Simulation summary

When the band of the Hf-C stretch of CH3 bonded to Hf (mixed with the torsion of OH bonded to Si; one mode per cell) at the reacting site after the step O-H* + Hf(MeCp)2Me(OMe) → O-Hf(MeCp)2Me* + MeOH on α-cristobalite SiO2(101) with 4.9 single silanols per nm² (1.6 nm² cell) is calculated with rev-vdW-DF2 (remark: not checked against measurements; the product may have lower forms), the I<sub>IR</sub> per cell (E ⊥ surface) is 7.6 km/mol.
We ran rev-vdW-DF2 on the band of the umbrella of CH3 bonded to Ga (one mode per cell) at the reacting site after the step GaMe3 → GaMe2* + Me* on Mo(110) (clean) (1.1 nm² supercell) (remark: not checked against measurements; the product may have lower forms) and found that its I<sub>IR</sub> per cell (E ⊥ surface) is 0.0 km/mol.
We ran PBEsol on the band of the Hf-N stretch of N bonded to two C and Hf (mixed with the rock of CH3 bonded to C; skeletal bend at N bonded to two C and Hf; one mode per cell) at the reacting site after the step Si-H* + Hf(NEt2)4 → Si-Hf(NEt2)3* + HNEt2 on (2×1)-reconstructed Si(100) surface with each dimer atom capped by a single H (1.2 nm² supercell) (remark: not checked against measurements; the product may have lower forms) and found that its I<sub>IR</sub> per cell (E ⊥ surface) is 2.7 km/mol.
We ran PBEsol on the band of the umbrella of CH3 bonded to C (mixed with the wag of CH2 bonded to C and O; 3 modes per cell) at the reacting site after the step O-H* + Si(OEt)4 → O-Si(OEt)3* + EtOH on amorphous InGaZnO<sub>4</sub> surface with 6.9 OH groups per nm² (1.2 nm² supercell) (remark: not checked against measurements; one small patch, and a learned potential made the glass; the product may have lower forms) and found that its I<sub>IR</sub> per cell (E ⊥ surface) is 2.5 km/mol.